Computed values

At the MS1 level, La₂SbO₂ (space group I4/mmm) shows an enthalpy of formation of -2.84 eV atom⁻¹.